| Compound | Case | Functional | Remark | Infrared intensity I⊥ (per cell, field perpendicular to the surface plane) [km/mol] |
|---|---|---|---|---|
| α-cristobalite SiO2(101) with 4.9 single silanols per nm² | band of the O-H stretch of weakly hydrogen-bonded OH bonded to Si (the higher in wavenumber of 2 such; 4 modes per cell) at the reacting site after the step O-MoOCl3* + H2O → O-MoOCl2(OH)* + HCl (earlier: MoOCl4 binds at O-H and loses Cl as HCl), 1.6 nm² cell | r2SCAN+rVV10 | not checked against measurements; the product may have lower forms | 40 |